Calculated properties

Task: estimate the DFT (r2SCAN) result for the ZrAl3/GaAs(100) contact.
Answer: interfacial energy γ 0.85 J/m2

Task: estimate the r2SCAN with HSE06 band edges result for Zr3Sr on amorphous HfO2 (remark: a learned potential made the glass; doubtful).
Answer: p-type barrier height 4.651 eV